Computed values

monoclinic C$_3$H$_5$CuN$_4$S (P2$_1$/c, monoclinic) was studied in r2SCAN+rVV10, where its energy cost of exfoliation per unit area (ΔE$_{exf}$) equals 16.6 meV/Å², its exfoliation energy E$_{exf}$ equals 20 meV per atom, its single-layer ionization energy (IE) equals 4.04 eV, its χ (monolayer) equals 1.41 eV and its layer height h from lowest to highest nucleus equals 9.77 Å.
Within r2SCAN+U+rVV10, KMo2O2Cl6 (C2/m) is found to have an energy cost of exfoliation per unit area (ΔE$_{exf}$) of 14.3 meV/Å², an exfoliation energy E$_{exf}$ of 53 meV per atom, a N(E$_F$) of the monolayer of 0.22 per eV per atom, a work function of the layer of 6.77 eV and a layer height h from lowest to highest nucleus of 3.42 Å.
Within r2SCAN+rVV10, NbMoSe5 (P21/m) is found to have an energy cost of exfoliation per unit area (ΔE$_{exf}$) of 23.0 meV/Å², an exfoliation energy E$_{exf}$ of 58 meV per atom, a N(E$_F$) of the monolayer of 0.18 per eV per atom, a work function of the layer of 4.48 eV and a layer height h from lowest to highest nucleus of 7.69 Å.
monoclinic Ag2ThBr8 (No. 12) was studied in r2SCAN+rVV10, where its energy cost of exfoliation per unit area (ΔE$_{exf}$) equals 9.8 meV/Å², its exfoliation energy E$_{exf}$ equals 62 meV per atom, its single-layer ionization energy (IE) equals 6.93 eV and its χ (monolayer) equals 5.06 eV.
orthorhombic AlBS$_3$ (Cmc2$_1$, orthorhombic) was studied in r2SCAN+rVV10, where its energy cost of exfoliation per unit area (ΔE$_{exf}$) equals 17.7 meV/Å², its exfoliation energy E$_{exf}$ equals 32 meV per atom, its single-layer ionization energy (IE) equals 6.71 eV, its χ (monolayer) equals 4.11 eV and its layer height h from lowest to highest nucleus equals 6.49 Å.
Within r2SCAN+U+rVV10, monoclinic NiAu$_2$F$_8$ (C2, monoclinic) is found to have an energy cost of exfoliation per unit area (ΔE$_{exf}$) of 21.4 meV/Å², an exfoliation energy E$_{exf}$ of 58 meV per atom and a single-layer ionization energy (IE) of 8.46 eV.
rhombohedral CaSb$_2$Te$_4$ (R$\bar{3}$m, rhombohedral) was studied in r2SCAN+rVV10, where its energy cost of exfoliation per unit area (ΔE$_{exf}$) equals 18.9 meV/Å², its exfoliation energy E$_{exf}$ equals 44 meV per atom and its single-layer ionization energy (IE) equals 5.28 eV.
Within r2SCAN+U+rVV10, monoclinic ZnMnCl$_4$ (P2/m, monoclinic) is found to have an energy cost of exfoliation per unit area (ΔE$_{exf}$) of 12.7 meV/Å², an exfoliation energy E$_{exf}$ of 48 meV per atom, a single-layer ionization energy (IE) of 7.35 eV and a χ (monolayer) of 3.27 eV.
Within r2SCAN+rVV10, Ga2S3 (R-3m) is found to have an energy cost of exfoliation per unit area (ΔE$_{exf}$) of 17.9 meV/Å², an exfoliation energy E$_{exf}$ of 39 meV per atom, a single-layer ionization energy (IE) of 6.88 eV and a χ (monolayer) of 6.03 eV.
V2SeS3 (Pm) was studied in r2SCAN+rVV10, where its energy cost of exfoliation per unit area (ΔE$_{exf}$) equals 23.5 meV/Å², its exfoliation energy E$_{exf}$ equals 74 meV per atom, its N(E$_F$) of the monolayer equals 0.14 per eV per atom, its monolayer band overlap equals 0.24 eV and its vacuum level difference between the two sides of the monolayer equals 0.19 eV.
Within r2SCAN+rVV10, orthorhombic boron nitride (Fmm2, orthorhombic) is found to have an energy cost of exfoliation per unit area (ΔE$_{exf}$) of 21.1 meV/Å², an exfoliation energy E$_{exf}$ of 57 meV per atom, an exfoliation energy relative to a lower-energy bulk stacking of 22.0 meV/Å² and a single-layer ionization energy (IE) of 6.04 eV.
Within r2SCAN+rVV10, BSe (R3m) is found to have an energy cost of exfoliation per unit area (ΔE$_{exf}$) of 17.2 meV/Å², an exfoliation energy E$_{exf}$ of 39 meV per atom, a single-layer ionization energy (IE) of 5.89 eV and a χ (monolayer) of 2.92 eV.